Simulation summary

We ran DFT (r2SCAN) on LiNi2As (space group Fm-3m, No. 225) and found that its density is 7.42 g/cm³, its energy above competing phases is 120 meV/atom, its cohesive energy is 3.75 eV/atom and its states at Fermi level is 0.59 per eV per atom.

We ran DFT (r2SCAN) on Ti2NbC3 (space group P-3m1, No. 164) and found that its shear modulus is 207 GPa and its Young's modulus is 498 GPa.

When 8H-SiC (space group P63mc, No. 186) is calculated with hybrid DFT (HSE06), the theoretical least direct gap is 4.44 eV. Experiment gives SiC (cubic, F-43m) a smallest direct gap of 6.0 eV (300 K).

We ran r²SCAN+U on Tl3Cu2V2O8 (space group P-1, No. 2) and found that its theoretical band gap is 1.5 eV.